compound, symmetry, functional, density [g/cm³], energy above competing phases [meV/atom], cohesive energy [eV/atom], states at Fermi level [per eV per atom]
TaAsP, "C2/m, #12", r²SCAN, 9.31, 53, 5.34, 0.03